Simulation summary

| formula | space group | theory | E_f [eV/atom] |
|---|---|---|---|
| Zr3N2 | Immm | DFT-PBEsol | -1.61 |
| Ni2Ba | P6/mmm | DFT (r2SCAN) | 0.14 |